Compound; Symmetry; Case; Method; Remark; B 1s binding-energy shift from the defect-free crystal in the initial-state approximation (average of 6 atoms 2.5 Å from the defect center) [eV]; B 1s binding-energy shift from the defect-free crystal in the initial-state approximation (average of 2 atoms 3.3 Å from the defect center) [eV]
h-BN; P63/mmc, hexagonal; point defect C_B, at the measured lattice, charge -1; r2SCAN; such values missed their lab check, which had only other elements; -1.09; -0.69